interstitial F solute at the [001] Σ5 (310) symmetric tilt grain boundary in L1₂-structured Al3Sc, 1 solute atom per 1.06 nm² / PBEsol (remark: not checked against measurements) / interstitial segregation energy from bulk Al3Sc at the lowest-energy segregation site (negative if exothermic) -1.29 eV